Simulation summary

crystal  symmetry  case  experiment  functional  remark  conduction-band effective mass [mₑ]
orthorhombic tridymite (silicon dioxide)  C222_1  +2% uniaxial strain along [010]  SiO2 (amorphous): electron mass 0.5 m_e (film, tunnelling effective mass, thermally grown thin oxide, Fowler-Nordheim tunnelling)  PBE  -  0.56
La2GeI2  R-3m  -  -  LDA  -  0.33
sodium tetrathiotantalate (Na3TaS4)  I-43m  -  -  r2SCAN  -  1.26
wurtzite CdTe  P63mc  -  CdTe (zincblende, F-43m): electron mass 0.1 m_e  LDA  -  0.06
In4Se3S  Pm  -  -  LDA  doubtful: the gap is so narrow that the bands may be inverted  0.06
MgSnGe2N4  Cm  -  -  PBE  -  0.57
TiHfSrBaO6  Pmmm  -2% biaxial strain in the (100) plane  -  r2SCAN  -  0.67
barium hydride iodide (BaHI)  P4/nmm  +2.25% shear strain between [100] and [001]  -  PBE  -  0.59
In4Te2SeS  P3m1  +0.75% biaxial strain in the (0001) plane  -  r2SCAN  -  0.09
scandium tantalate (ScTaO4)  Cmc2_1  -  -  r2SCAN  -  1.97
LuLaMgS4  I4mm  -  -  vdW-DF-C09  -  0.68
AlGa5N6  Cm  -  -  PBEsol  -  0.19
Sc2PbSnO6  R3  -  -  PBEsol  -  0.75
SnO2  P6222  -  SnO2 (P42/mnm): electron mass 0.3 m_e (density-of-states)  LDA  -  0.34
GaAl2PAs2  P3m1  -1.5% uniaxial strain along [0001]  -  PBE  -  0.10
normal spinel magnesium gallate  -  +1% biaxial strain in the (001) plane  -  PBE  -  0.28
Mo4S7Se  P3m1  -  -  PBE+D3(BJ)  -  0.65
PZT 50/50 (Pb2ZrTiO6)  P4/mmm  started as P4/mmm  -  rSCAN  doubtful  0.79
niobium oxide arsenate (NbAsO5)  P4/nmm  -2% uniaxial strain along [110]  -  PBE  -  0.50
Hf2SrBaO6  P4/mmm  +1% uniaxial strain along [001]  -  PBE  -  0.46
manganese sulphate (MnSO4)  Cmcm  +1.5% biaxial strain in the (100) plane, other dimensions held  -  PBE  -  2.03
GaYN2  R-3m  -  -  PBEsol  -  0.40
sodium tetrahydrogallate (NaGaH4)  P4_2/nmc  -  -  PBEsol  -  0.42
PbSrHf2O6  P4/mmm  -  -  revPBE  doubtful  0.84